Within RPBE//r2SCAN+rVV10, the etch step (*Si)2(*SiCl)SiCl + Cl(g) → (*Si)(*SiCl)SiCl2 + *Si (Cl• breaking the Si-Si back bond; doped with P; P in place of a subsurface Si, two bonds from the site) on Si(100)-(2×1):Cl with one Cl on each dimer atom (1.18 nm² surface cell) (remark: not checked against measurements; the radical is already chemically bound; without the halogen atom's spin-orbit coupling) is found to have an adsorption energy E$_{ads}$ prior to reaction, with negative values for exothermic adsorption of -1.93 eV.